Computed values

formula & case & theory & minimum Co-Rh distance [Å] & Co solute Bader net charge [e] & normal expansion relative to the clean grain boundary [Å] & moment on the Co solute atom [Bohr magnetons] \\
\hline
Co at the Σ5 (210)[001] symmetric tilt grain boundary of Rh (fcc) & occupying Rh lattice sites, 6.19 solutes per nm² & r2SCAN & 2.29 & 0.43 & -0.21 & 2.14 \\